DFT results

| Formula | Theory | Remark | Thermodynamic threshold energy at 0 K [eV] |
|---|---|---|---|
| gas-phase ion-pair formation e⁻ + ZnCl(NEtMe) → Zn(NEtMe)⁺ + Cl⁻ + e⁻ | r²SCAN-D4//ωB97X-D3(BJ) | not checked against measurements | 8.07 |
| gas-phase dissociative ionization e⁻ + Ta(NMe2) → Ta⁺ + NMe2 + 2 e⁻ | r²SCAN-D4//ωB97X-D3(BJ) | not checked against measurements; an atom's spin-orbit lowering may be too small | 10.95 |
| gas-phase dissociative ionization e⁻ + ZnEt(CF3) → ZnEt + CF3⁺ + 2 e⁻ | ωB97M-V//ωB97X-D3(BJ) | not checked against measurements | 12.15 |
| the gas-phase dissociative electron attachment e⁻ + BHBr2 → BHBr + Br⁻ | PBE0-D3(BJ)//ωB97X-D3(BJ) | not checked against measurements | 1.11 |
| polar dissociation of an isolated MoOCl2 molecule to MoCl2⁺ and O⁻ by electron impact | PBE0-D3(BJ)//ωB97X-D3(BJ) | not checked against measurements | 13.71 |
| gas-phase dissociative electron attachment e⁻ + SeH(tBu) → Se(tBu)⁻ + H | B2GP-PLYP-D3(BJ)//ωB97X-D3(BJ) | not checked against measurements | 1.29 |
| gas-phase dissociative electron attachment e⁻ + MoMeCl → MoMe + Cl⁻ | B2GP-PLYP-D3(BJ)//ωB97X-D3(BJ) | not checked against measurements | 0.55 |
| the gas-phase dissociative ionization e⁻ + TaPhF4 → TaF4 + Ph⁺ + 2 e⁻ | PBE0-D3(BJ)//ωB97X-D3(BJ) | not checked against measurements | 11.69 |
| dissociative attachment process e + LaFCl2 → F⁻ + LaCl2 in the gas phase | B2GP-PLYP-D3(BJ)//ωB97X-D3(BJ) | not checked against measurements | 3.31 |
| gas-phase ion-pair formation e⁻ + GeMe2(vinyl) → GeMe(vinyl)⁺ + CH3⁻ + e⁻ | CCSD(T)//ωB97X-D3(BJ) | not checked against measurements | 9.89 |
| gas-phase EI fragmentation pathway TiCl2Br2 + e⁻ → TiCl2Br + Br⁺ + 2e⁻ | r²SCAN-D4//ωB97X-D3(BJ) | not checked against measurements | 15.33 |
| EI fragmentation pathway TiS + e⁻ → Ti⁺ + S + 2e⁻ (gas phase) | CCSD(T)//ωB97X-D3(BJ) | not checked against measurements; a large triples correction | 11.64 |
| the gas-phase ion-pair formation e⁻ + NiBr(NH2) → Ni(NH2)⁺ + Br⁻ + e⁻ | B2GP-PLYP-D3(BJ)//ωB97X-D3(BJ) | not checked against measurements | 7.51 |
| gas-phase dissociative ionization e⁻ + AlEtCl → AlEt⁺ + Cl + 2 e⁻ | CCSD(T)//ωB97X-D3(BJ) | not checked against measurements | 11.17 |
| the gas-phase dissociative ionization e⁻ + GeH2Et → GeHEt + H⁺ + 2 e⁻ | B2GP-PLYP-D3(BJ)//ωB97X-D3(BJ) | not checked against measurements | 15.92 |
| dissociative attachment process e + GeF2(NH2) → F⁻ + GeF(NH2) in the gas phase | PBE0-D3(BJ)//ωB97X-D3(BJ) | not checked against measurements | -0.09 |
| gas-phase EI fragmentation pathway ReOCl3 + e⁻ → ReOCl2 + Cl⁺ + 2e⁻ | CCSD(T)//ωB97X-D3(BJ) | not checked against measurements; some of this molecule's thresholds have a large triples correction | 15.88 |
| the gas-phase dissociative electron attachment e⁻ + SbOBr3 → SbBr3 + O⁻ | CCSD(T)//ωB97X-D3(BJ) | not checked against measurements | 1.14 |
| the gas-phase dissociative ionization e⁻ + Pt(MeCp)Me → Pt(MeCp) + CH3⁺ + 2 e⁻ | ωB97M-V//ωB97X-D3(BJ) | not checked against measurements; a ground state's spin is unsure | 12.64 |
| dissociative electron capture by Ir(OAc)3 in the gas phase giving Ir(OAc)2 + OAc⁻ | r²SCAN-D4//ωB97X-D3(BJ) | not checked against measurements | 0.38 |
| polar dissociation of an isolated BiF3 molecule to BiF2⁺ and F⁻ by electron impact | ωB97M-V//ωB97X-D3(BJ) | not checked against measurements | 9.77 |
| gas-phase dissociative ionization e⁻ + MoO2(OiPr) → MoO(OiPr)⁺ + O + 2 e⁻ | PBE0-D3(BJ)//ωB97X-D3(BJ) | not checked against measurements | 13.68 |
| gas-phase dissociative ionization e⁻ + ZnMe(OtBu) → Zn(OtBu)⁺ + CH3 + 2 e⁻ | PBE0-D3(BJ)//ωB97X-D3(BJ) | not checked against measurements | 11.10 |
| WF2Cl2⁻ + F dissociation channel of electron attachment to an isolated WF3Cl2 molecule | CCSD(T)//ωB97X-D3(BJ) | not checked against measurements | 2.13 |